Simulation summary

NiAg (space group Pmma), ferromagnetic (100) planes stacked antiferromagnetically by optB88-vdW (remark: doubtful: it includes the strain energy of another functional's geometry) => total energy relative to the FM-initialised calculation 2.01 meV per Ni atom
Rb$_3$NiO$_2$ (space group P4$_2$/mnm), ferromagnetic (001) planes stacked antiferromagnetically by LDA (remark: doubtful: it includes the strain energy of another functional's geometry) => total energy relative to the FM-initialised calculation -2.60 meV per Ni atom